## LaMg₂Pd₂ in I4/mmm
vdW-DF-cx results
remark: doubtful: it includes the strain energy of another functional's geometry
enthalpy of formation: -0.6 eV atom⁻¹

## AsIn₅N₂P₂ in R3m
PBEsol results
frequency of the lowest Γ-point optical mode (negative values denote imaginary frequencies): 31.58 cm^-1

## In₄Sb₃Se in Pmm2
r2SCAN results
enthalpy of formation: -0.1 eV atom⁻¹

## AlAs₂Ga₃P₂ in Pmm2
PET-OMat-S (machine-learned potential) results
mean atomic volume: 22 Å3/atom